DFT results

compound & space group & theory & result \\
\hline
Li4FeCr3O8 & P-4m2 & PBE+U & formation energy per atom -2.22 eV atom⁻¹ \\
AgAc2O4 & I4/mmm & r²SCAN & volume 16.6 Å^3/atom \\